clean adatom/rest-atom reconstructed Si(111)-(2×2) after uptake of 2.0 HCl/nm², 1.53 nm² surface cell by HSE06//r2SCAN+rVV10 (remark: a rebuilt layer, which a real surface needn't reach; r2SCAN+rVV10 missed its lab check on level shifts) => VBM of the upper half of the slab vs. vacuum -5.66 eV, local LUMO energy in the slab's upper half (vacuum level as zero) -4.04 eV
borophosphosilicate glass (BPSG) with 3 B and 2 P atoms per 14 Si atoms (Si28B6P4O75 cell), reaction P-O + HBr → P-Br + H-O of one molecule with one P-O bond, single P–O bond (1.58 Å) chosen for low TS and product energies, attacked P with 4 O neighbours, leaving O with 1 P and 1 Si neighbours at an angle of 137° to the bond by transition-state theory on r2SCAN+rVV10 (remark: not checked against measurements; the glass is a bond-switching model; other bonds change too; the highest of 2 saddles; a higher saddle may lie on the way; no tunnelling or back reaction) => log₁₀(k0/s⁻¹) at 25 °C, with the zero-point term absorbed into the prefactor k0 11.3, log₁₀(k0/s⁻¹) at 400 °C, with the zero-point term absorbed into the prefactor k0 11.8, log₁₀(k0/s⁻¹) at 900 °C, with the zero-point term absorbed into the prefactor k0 12.0